Calculated properties

SevenNet-0 (machine-learned potential) predicts that Ge9Ru6SiY4 [P1, no. 1] (distant pair) has a pairwise interaction energy ΔE_int (positive = repulsive) of 0.160 eV.

DFT (r2SCAN) predicts that Pb4SbSe2Sn4Te5 [Cm, no. 8] (distant pair) (remark: doubtful: the cell may not be fully relaxed) has a pairwise interaction energy ΔE_int (positive = repulsive) of 0.225 eV.

hybrid DFT (HSE06) predicts that B2ClF9Ni2 [P1, no. 1] (distant pair) (remark: not the ground state; doubtful: it includes the strain energy of another functional's geometry) has a pairwise interaction energy ΔE_int (positive = repulsive) of 0.513 eV.

DFT (r2SCAN) gives Au2Cd3Se12Te6Zn13 [Cm, no. 8] (dopant pair: middle) (remark: doubtful: the reference from which the result counts may be unsound) a pairwise interaction energy ΔE_int (positive = repulsive) of -0.238 eV.

DFT (r2SCAN) gives Au2Ba7Ga2Y [Imma, no. 74] (distant pair) (remark: doubtful) a pairwise interaction energy ΔE_int (positive = repulsive) of 0.197 eV.

hybrid DFT (HSE06) predicts that BiHf9Si5 [C2/m, no. 12] (distant pair) (remark: doubtful: it includes the strain energy of another functional's geometry) has a pairwise interaction energy ΔE_int (positive = repulsive) of -0.062 eV.

mBEEF predicts that Ru7SSi8 [P1] (far pair) (remark: doubtful: it includes the strain energy of another functional's geometry) has a pairwise interaction energy ΔE_int (positive = repulsive) of -0.512 eV.

MACE-MPA-0 (machine-learned potential) gives HfZr7S4 [Cmc21] (far pair) a pairwise interaction energy ΔE_int (positive = repulsive) of -0.005 eV.

r2SCAN+SOC predicts that C8Hf2Nb5Sc [Cmmm, no. 65] (distant pair) (remark: doubtful: it includes the strain energy of another functional's geometry) has a pairwise interaction energy ΔE_int (positive = repulsive) of 0.059 eV.

MS0 gives Nb7ReRh8 [I4/mmm] (middle pair) (remark: doubtful: it includes the strain energy of another functional's geometry) a pairwise interaction energy ΔE_int (positive = repulsive) of 0.204 eV.

DFT (r2SCAN) gives Ag2Cd4ClS7Tl2 [Cm, no. 8] (distant pair) (remark: doubtful) a pairwise interaction energy ΔE_int (positive = repulsive) of -0.376 eV.

rev-vdW-DF2 predicts that AsHf2S7TiZr [P1, no. 1] (dopant pair: middle) (remark: doubtful: it includes the strain energy of another functional's geometry) has a pairwise interaction energy ΔE_int (positive = repulsive) of -0.081 eV.